First-principles data

Compound & Symmetry & Case & Theory & Remark & Result & experiment \\
\hline
hexagonal tungsten disilicide & - & (0001) surface, 8.9-Å-thick slab & PBE & - & E$_{vac}$ − E$_{F}$ 4.27 eV & WSi2 (I4/mmm): work function = 4.62 eV \\
trigonal Sc$_{2}$InN$_{3}$ & P$\bar{3}$m1 & neutral nitrogen vacancy (V$_{N}$) (site 4 of 4), 36 atoms per supercell & PBE & - & mean outward NN displacement Δr around the defect 0.024 Å; maximum change in position of a host atom 0.056 Å & - \\
3R-molybdenum disulfide & - & 2D sheet, 1-layer & LDA (VWN) & - & calculated band gap 1.78 eV & - \\
rock-salt BaTe & Fm-3m & (110) surface, 7.5 Å film & PBE & - & electron affinity (EA) 2.70 eV & BaTe (cubic, Fm-3m): electron affinity = 1.43 eV (298 K) \\
MoReS2Te2 & Imm2 & (110) surface, 15.1 Å film & PBEsol & - & E$_{vac}$ − E$_{F}$ 4.74 eV & - \\
trigonal Fe$_{2}$PtNi$_{9}$ & P$\bar{3}$m1 & - & PBE & - & magnetization M 0.98 μ_B/atom & - \\
rhombohedral tetraindium tritelluride (In$_{4}$Te$_{3}$) & R$\bar{3}$m & neutral indium-on-tellurium antisite defect (In$_{Te}$) (site 2 of 2), 28 atoms per supercell & r2SCAN & - & density of states N(E) averaged over approximately E$_{F}$ ± 0.4 eV 0.370 states/eV per atom & - \\
InScO3 & R3c & (11-20) surface, 5.5 Å film & MACE-MPA-0 (machine-learned potential) & - & specific surface energy 1.27 J/m² & - \\
tetragonal Rb$_{2}$Hf$_{2}$O$_{5}$ & P4/mmm & neutral rubidium vacancy (V$_{Rb}$) (8-fold site), pure-element reservoirs, 36-atom supercell & PBEsol & doubtful: it includes the strain energy of another functional's geometry & energy of formation 3.49 eV & - \\
MnP-type nickel monosilicide & Pnma & at a (001) biaxial strain of -0.5% & LDA & - & density of states N(E) averaged over approximately E$_{F}$ ± 0.4 eV 0.272 states/eV per atom & - \\
tetragonal Fe$_{2}$CoAl & P4/mmm & (110) surface, 3.8-Å-thick slab & PBEsol & - & specific surface energy 2.27 J/m² & - \\
orthorhombic ordered Ba$_{0.2}$Sr$_{0.8}$O & Immm & (010) surface, 5.2-Å-thick slab & rigid-ion Morse (force field) & - & specific surface energy 0.57 J/m² & - \\
orthorhombic NbMo$_{3}$S$_{8}$ & Pmm2 & phosphorus atom occupying a sulfur lattice site (P$_{S}$) (site 3 of 4), 3.12% P substitution & PBE+D3(BJ) & doubtful & density of states N(E) averaged over approximately E$_{F}$ ± 0.4 eV 0.290 states/eV per atom & - \\
HgIn & R-3m & Zn substituting for In, under +2.4% of biaxial strain in the (0001) plane, 1 in 16 & PBEsol & - & substitution energy 0.39 eV & - \\
Al2AsSb & P3m1 & - & PBEsol & doubtful: the gap is so narrow that the bands may be inverted & hole effective mass m$_{h}$* harmonically averaged over directions 0.188 m_0 & - \\
orthorhombic copper aluminum diselenide (CuAlSe$_{2}$) & Amm2 & - & LDA+SOC & - & density of states N(E) averaged over approximately E$_{F}$ ± 0.2 eV 0.200 states/eV per atom; avg. Fermi velocity v$_{F}$ 8.491 10⁵ m/s & - \\